rhombohedral SnGe2C (space group #160), +1% equibiaxial strain in (0001) by r2SCAN → volume per atom 20 Å3/atom
Ba2SrH3O3Br3 (space group R3) by r2SCAN+D4 → volume per atom 21 Å3/atom